crystal	space group	case	functional	result
Ti4Hf4CN7	Amm2	under 20 GPa pressure	DFT-PBEsol	density of states within about 0.4 eV of the Fermi energy 0.306 states/eV per atom
Fe2OSe	Cmmm	+1% (001) biaxial strain	DFT-PBEsol	density of states within about 0.4 eV of the Fermi energy 1.051 states/eV per atom; largest atomic spin magnetic moment 2.585 μB; strain energy per atom 1.552 meV atom⁻¹; avg. in-plane stress (+ = tension) 1.685 GPa
Ti8CN3	C222	+3.6% (001) biaxial strain	MS2	density of states within about 0.4 eV of the Fermi energy 0.518 states/eV per atom
Nb3Mo3Co7	R3m	-	DFT-PBEsol	density of states within about 0.4 eV of the Fermi energy 1.172 states/eV per atom